Simulation summary

HSE predicts that LiZnInAsP (space group P3m1) has an assured n-type complexity factor calculated with the HSE06 hybrid functional of 0.9, an assured HSE06 electron DOS effective mass of 0.12 mₑ, a minimum direct CB1–CB2 splitting near the CBM (HSE06, up to 5 eV) of 0.73 eV and an averaged effective mass of the heavier carrier type with the HSE06 hybrid functional of 0.47 mₑ.
HSE gives KBiSe2 (space group R-3m) an assured n-type complexity factor calculated with the HSE06 hybrid functional of 1.6, an assured HSE06 electron DOS effective mass of 0.32 mₑ, a minimum direct CB1–CB2 splitting near the CBM (HSE06, up to 5 eV) of 1.71 eV and an averaged effective mass of the heavier carrier type with the HSE06 hybrid functional of 1.44 mₑ.